{"compound": "SrF₂(111)", "system": "reaction SrI* + F* + SiI4(g) → SrI2* + SiFI3(g) at a top Sr atom (originally bonded to 7 F), surface unit cell of 1.29 nm²", "method": "rev-vdW-DF2//r2SCAN+rVV10", "remark": "not checked against measurements; a state may be metastable", "energy change on ligand uptake [eV]": -0.41}
{"compound": "Pd₂Si", "space_group": "P6̄2m, No. 189", "system": "dissolved In, rich limits from the elemental reference phases or the onset of spontaneous vacancy formation, neglecting secondary compound phases", "method": "PBEsol on r2SCAN geometries", "remark": "not checked against measurements", "equilibrium interstitial diffusion activation energy Q in the Pd-rich limit, measured from its lowest-energy site [eV]": 5.01, "equilibrium interstitial diffusion activation energy Q in the Si-rich limit, measured from its lowest-energy site [eV]": 3.46}
{"compound": "adsorbate-free Cu(111)", "system": "surface Cu atom (bonded to 9 Cu, and to O of the adsorbate; 0.1 Å above the adsorbate-free surface's top heavy atom) beside intact adsorbed SiMe3(OH), at a coverage of 1.14/nm²", "method": "r2SCAN ΔSCF on r2SCAN+rVV10 geometries", "remark": "its lab check passed, but had no case like this", "EB(Cu 2p3/2) (EF = 0, calibrated to one experimental line) [eV]": 932.42, "Cu 2p3/2 chemical shift referenced to the substrate's own Cu 2p3/2 line [eV]": -0.38, "Cu 2p3/2 initial-state shift vs. the substrate line [eV]": -0.40, "Cu 2p3/2 XPS shift due to final-state effects, measured from the substrate's own peak [eV]": 0.02}
{"compound": "β-Si3N4(10-10) with 4.5 NH2 and 4.5 NH per nm²", "system": "O atom (in CHO2; bonded to C; accepting an H bond from N) of the adsorbed product of the step NH2* + HCOOH → O2CH* + NH3, coverage 0.76 per nm²", "method": "PBEsol ΔSCF on r2SCAN+rVV10 geometries", "remark": "not checked against measurements; the product may have lower forms; less sure, as electrons probably drifted into a level that the hole pulls down", "O 1s BE shift (reference: O attached to C in HCOOH vapor) [eV]": -2.38}
{"compound": "hydroxylated monoclinic ZrO2(-111), with 4.5 bridging OH per nm²", "system": "O atom (bonded to C, and to Zr of the surface) of intact adsorbed RuCpEt(CO)2, coverage 0.75 per nm²", "method": "r2SCAN on r2SCAN+rVV10 geometries", "Bader atomic charge q(O) in the electronic ground state [e]": -1.21, "Bader charge on core-ionised O, counting the hole's positive charge [e]": -0.73, "core-hole-induced increase in the adsorbate's Bader electron count (overestimates CT)": 0.09}
{"compound": "clean α-Al₂O₃(0001) surface", "system": "surface Al atom (bonded to 3 O, and to Cl of the adsorbate; 0.4 Å above the adsorbate-free surface's top heavy atom; Al-O 1.71 to 1.81 Å, Al-adsorbate Cl 2.23 Å) beside intact adsorbed SnCl4, at a coverage of 0.73/nm²", "method": "HSE06 ΔSCF on r2SCAN+rVV10 geometries", "remark": "its lab check passed, but had no case like this; partly dissociated, with a bond stretched by over 18%; at best metastable, as a reacted form is lower", "Al 2p3/2 chemical shift referenced to the substrate's own Al 2p3/2 line [eV]": 0.21}
{"compound": "amorphous In-Zn mixed oxide with a molar In-to-Zn ratio of 1:2", "system": "O atom (neighbours Zn at 1.95 Å (which has 4 O), In at 2.08 Å (4 O), In at 2.19 Å (5 O), Zn at 2.29 Å (5 O); 2.65 Å from the defect) at an O vacancy holding one H (charge -1; as H on metal; the missing O was bonded to 3 In and 2 Zn; nearest metals In at 1.8 Å, Zn at 2.1 Å, In at 2.3 Å, In at 2.8 Å and Zn at 2.9 Å)", "method": "LAK on r2SCAN geometries", "remark": "such values missed their lab check; a learned potential made the glass; it may ionize in a larger cell; metals trap two of the electrons, and in HSE06 such forms are almost never as stable as charge +1", "oxygen-17 quadrupolar coupling C_Q [MHz]": 4.42, "asymmetry parameter of the nuclear quadrupole interaction": 0.15}
{"compound": "a-InGaZnO (In:Ga:Zn = 2:1:3)", "system": "O atom (bonded to 1 In and 3 Zn; 2.85 Å from the defect) at an O vacancy (charge 0; the missing O was bonded to 1 In, 1 Ga and 2 Zn; nearest metals Zn at 1.6 Å, Zn at 1.6 Å, In at 2.0 Å, Ga at 2.3 Å and Zn at 3.3 Å)", "method": "r²SCAN", "remark": "not checked against measurements; a learned potential made the glass; with the core hole its sign may differ", "initial-state O 1s core-level binding energy shift relative to the O average in the defect-free film [eV]": -0.03, "O 1s binding energy shift in the initial-state approximation, relative to the same atom without the defect [eV]": 0.13}
{"compound": "a-InGaZnO (In:Ga:Zn = 3:1:2)", "system": "O atom (bonded to 2 In and 2 Zn; 3.45 Å from the defect) at an O vacancy (charge +2; the missing O was bonded to 2 In, 1 Ga and 1 Zn; nearest metals In at 1.9 Å, Ga at 2.0 Å, In at 2.6 Å, In at 2.9 Å and Zn at 3.2 Å)", "method": "LAK on r2SCAN geometries", "remark": "such values missed their lab check; a learned potential made the glass; includes a lasting rearrangement of the glass", "oxygen-17 quadrupolar coupling C_Q [MHz]": 2.37}
{"compound": "bare W(110)", "system": "surface W atom (bonded to H and 10 W, and to C and Ga of the adsorbate; 0.1 Å above the adsorbate-free surface's top heavy atom; one of 3 alike) beside intact adsorbed GaEt3, coverage 0.88 per nm²", "method": "r2SCAN ΔSCF on r2SCAN+rVV10 geometries", "remark": "its lab check passed, but had no case like this; at best metastable, as a reacted form is lower", "EB(W 4f7/2) (EF = 0, calibrated to one experimental line) [eV]": 31.31, "W 4f7/2 chemical shift referenced to the substrate's own W 4f7/2 line [eV]": -0.08, "W 4f7/2 initial-state shift vs. the substrate line [eV]": 0.05, "W 4f7/2 XPS shift due to final-state effects, measured from the substrate's own peak [eV]": -0.13}
{"compound": "Ru", "space_group": "P6₃/mmc, No. 194", "system": "Ti-O pair (Ti on Ru's site and interstitial O), supercell size: 96 sites", "method": "r²SCAN", "d(Ti–O) in the lowest-energy structure found [Å]": 1.83}
{"compound": "amorphous In-Ga-Zn oxide (In:Ga:Zn = 3:1:1)", "system": "In atom (bonded to 5 O at 2.11 to 2.18 Å), defect-free, quenched sample 8", "method": "HSE06 on r2SCAN geometries", "remark": "such values missed their lab check, which had only other elements; a learned potential made the glass", "¹¹⁵In nuclear quadrupole coupling constant (C_Q) [MHz]": 240}
{"compound": "CuPd", "space_group": "Pm3̄m, No. 221", "system": "[111] tensile deformation with full transverse and shear relaxation", "method": "r²SCAN", "remark": "past the first instability in r2SCAN", "ε_trans along [11̄0] at ε_axial = +25% [%]": -6.0}
{"compound": "added V atom in a-Ta₅₀C₂₅N₂₅", "system": "relaxed from the largest voids, site-averaged", "method": "PBEsol on r2SCAN geometries", "remark": "the same calculation in r2SCAN missed its lab check; a learned potential made the glass; the glass settled further at some sites; single hops understate the barrier to diffusion", "migration barrier of the lowest-energy single hop, relative to its starting site [eV]": 2.40}
{"compound": "Si-site P complexed with H in the vicinity of the Si(001)–SiO₂ interface", "system": "2.7 Å deep in Si, measured from interface 1", "method": "HISS", "remark": "one site in one model; shallow levels aren't counted; includes a wider rearrangement of the stack", "q for all EF within the Si band gap [e]": 0.00}
{"compound": "diamond (C)", "system": "S-vacancy complex, spin state with total moment 0 μB for defect charge 0 and 1 μB for defect charge -1", "method": "HSE06", "remark": "such barriers missed their lab check, and real ones can be far lower", "Marcus activation energy for electron capture by the defect in charge state 0 [eV]": 2.44}
{"compound": "Zr-substituted Zn₂SnO₄ (P₄₁₂₂) (3.12% Zn-site substitution, [Zr] = 7.7×10²⁰ cm⁻³)", "system": "r2SCAN cell dimensions of the dopant-free crystal, periodic neutral dopants on 6-coordinate sites with O ligands, local point group 2, spin-orbit effects excluded", "method": "LAK on r2SCAN geometries", "remark": "not checked against measurements; another form is close in energy, and other methods may prefer it", "Fermi energy measured from the bottom of the conduction band [eV]": 1.341}
{"compound": "capacitor at V = 0 (film: wurtzite Ga₀.₆₇Sc₀.₃₃N (0001), both electrodes: RuAl (001) with Al termination)", "system": "abrupt-interface single-domain slab with 8 cation planes, minority cations forming ordered zigzag chains, film lattice imposed in plane on CsCl-type RuAl", "method": "LDA on r2SCAN+rVV10 geometries", "remark": "the same calculation in HSE06 missed its lab check", "electron SBH at the interface on the tail side of the polarization vector [eV]": 1.00, "electron Schottky barrier height with polarization pointing toward the interface [eV]": 0.84, "depth of the valence-band maximum below the electrode Fermi level (P away from the interface) [eV]": 2.09, "p-type SBH (polarization into the interface) [eV]": 2.25}
{"compound": "Bi-doped Si₃Ge (P-4m2, 0.521% of Si sites substituted, 1.9×10²⁰ cm⁻³)", "system": "ordered alloy host, neutral dopants in a periodic supercell, site with 2 Si and 2 Ge neighbors, lattice fixed at undoped r2SCAN values, C2v site", "method": "r²SCAN", "remark": "not checked against measurements; another form is close in energy, and other methods may prefer it", "average Bi nearest-neighbor distance [Å]": 2.651, "distance from Bi to its closest neighboring atom [Å]": 2.632, "largest distance from Bi to a nearest neighbor [Å]": 2.671, "Bi offset from the regular lattice position [Å]": 0.01, "mean radius R1 of the replaced atom's first coordination shell in the dopant-free host [Å]": 2.379}
{"compound": "InSb (space group F-43m) doped with 2.3×10²⁰ cm⁻³ Te occupying 1.56% of the Sb sublattice", "system": "ordered neutral dopants, r2SCAN+rVV10 lattice parameters of the pristine host, spin-orbit coupling neglected", "method": "TASK on r2SCAN geometries", "remark": "not checked against measurements", "scattering potential of the dopant for conduction electrons (product of cell volume and r.m.s. matrix element, wave vector change 0.83 Å⁻¹, 0.75 eV from the band edge) [eV Å³]": 110}
{"compound": "rutile TiO₂", "space_group": "P4₂/mnm, No. 136", "system": "Pt atom occupying a Ti lattice site, charge -2, atom: O with 2 Ti at 1.89 Å and 1 Pt at 2.05 Å, 2.1 Å from the defect", "method": "HSE06 ΔSCF on r2SCAN geometries", "remark": "such values missed their lab check; the ground state's spin is unsure", "EB(O 1s) − EB(O 1s, perfect crystal) [eV]": 0.12}
{"compound": "cubic BAs", "space_group": "F4̄3m, No. 216", "system": "Sb hopping between interstitial positions, path: the lowest for long-range travel, charge +1", "method": "HSE06", "remark": "not checked against measurements", "activation energy for migration [eV]": 3.19, "ΔVm (> 0 if the migration barrier rises under compression) [Å^3]": -2.9, "rate of change of the diffusion barrier with equibiaxial tensile strain in the (001) plane, lowest value over orientations [meV/%]": -30, "dE_m/dε for in-plane biaxial strain, (001) plane (ε > 0 in tension, max. over orientations) [meV/%]": 140, "lowest (signed) strain coefficient of the migration energy among orientations, under uniaxial tension along [110] [meV/%]": -112, "max. dE_m/dε over orientations (uniaxial stress ∥ [110], tensile ε > 0) [meV/%]": 135}
{"compound": "an extra Rh atom in amorphous GeO2", "system": "charge +2, mean over cells' lowest sites", "method": "r²SCAN", "remark": "this method missed its lab check; a learned potential made the glass", "first-neighbour distance of the Rh atom [Å]": 2.04}
{"compound": "α-quartz GeO₂", "system": "Hf atom occupying a Ge lattice site neighboring a N atom occupying an O lattice site, charge +1, spin 1, about C1 symmetry, nucleus: O with 2 Ge at 1.73 to 1.74 Å, 2.7 Å from the atom with the most spin", "method": "r2SCAN on HSE06 geometries", "remark": "in a test radical the isotropic part was over 25% off the all-electron value", "isotropic hyperfine parameter a for ¹⁷O [MHz]": -9.80, "uniaxial hyperfine constant b of the oxygen-17 nucleus (A∥ = a + 2b) [MHz]": -2.28}
{"compound": "ZnS", "space_group": "F4̄3m, No. 216", "system": "Te on S's site at the intrinsic stacking fault on (111), q = 0", "method": "PBEsol on r2SCAN geometries", "remark": "not checked against measurements", "E_seg at the site nearest the fault plane, negative for binding [eV]": -0.007, "ΔE_seg (most favorable site near the fault, negative = segregation favored) [eV]": -0.007}
{"compound": "(010)-oriented β-Ga₂O₃ with a hydroxylated surface (terminal OH: 5.8 × 10¹⁴ cm⁻², bridging OH: 5.8 × 10¹⁴ cm⁻²)", "system": "surface Ga atom (bonded to 3 O, and to 2 F of the adsorbate; 1.5 Å below the adsorbate-free surface's top heavy atom) beside reacted MoF6 (split into F5MoO (with O from the slab, on Ga) and F (on Ga)), at a coverage of 0.73/nm²", "method": "HSE06 ΔSCF on r2SCAN+rVV10 geometries", "remark": "its lab check passed, but had no case like this; its calibration, in a metal, may not carry over; other products may be lower", "Ga 2p3/2 core ionization energy (relative to the vacuum level of the surface with no adsorbate, calibrated using one experimental peak) [eV]": 1123.09}
{"compound": "polar orthorhombic (Pca21) HfO2 with Y on 6.25% of the cation sites and Mo on 3.12% of the cation sites", "system": "stress-free, one quasi-random Hf29Y2MoO64 cell, uniform polarization reversal through the tetragonal structure", "method": "HSE06 on r2SCAN+rVV10 geometries", "computed band gap (at the transition state) [eV]": 3.5}
{"compound": "a Ge dangling bond (backed by two Ge and one O) near the interface of Al2O3 on Ge(001)", "system": "0.3 Å into the Ge from interface 2, the lower (001) face of Ge against Al2O3, total charge 0, reaction: Ge-H + H′2 → Ge-H′ + HH′", "method": "RPBE", "remark": "one path at one site in one model; not checked against measurements", "energy difference between final and initial states, E_f − Ei [eV]": 0.00}
{"compound": "a free-standing (011) film of 8 cation layers cut from polar orthorhombic (Pca21) Hf0.5Zr0.5O2", "system": "polar axis c, Hf and Zr in alternate planes, with 1 × (OH⁻ added on the positive face and H⁺ added on the negative face) per 37 Å² cell", "method": "r2SCAN+rVV10", "remark": "not checked against measurements; the bare film is only metastable; sensitive to the arrangement of H", "ΔIP vs. bare film (bulk VBM reference, mean of both surfaces) [eV]": 0.52}
{"compound": "the reaction Ir(CH2CHCH2)(CO)3* → Ir(CO)3* + CH2CHCH2* on Ir(111) precovered with 7.4 O per nm²", "system": "1.61 nm² cell", "method": "RPBE//rev-vdW-DF2", "remark": "a ligand is bound by another atom than usual; an adsorbed state may be short-lived; the barrier may be far too high, as the path may not begin at the reactant's lowest pose; a lower path, on which other bonds change too, may exist", "transition-state energy relative to the adsorbed reactant [eV]": 2.10}
{"compound": "gaseous As2H4", "system": "name: diarsane", "method": "binary-encounter-Bethe (BEB) theory on Hartree-Fock orbitals with an ωB97M-V threshold", "remark": "this method missed its lab check", "total electron-impact ionization cross section at the peak [Å²]": 9.79}
{"compound": "interstitial H near SiO₂ on Si-strained Si₀.₅Ge₀.₅(001)", "system": "depth of 1.1 Å in amorphous SiO₂ from interface 2, 2 Si neighbor(s) in charge state +1, 1 Si neighbor(s) in charge state -1", "method": "HSE06", "remark": "one site in one model; its rebonding leaves an atom further out short of a bond; its depth differs with its charge; this method missed its lab check", "0/-1 CTL referenced to the VBM of amorphous SiO₂ [eV]": 4.88, "CTL (0/-1) depth below the a-SiO₂ CBM [eV]": 2.59}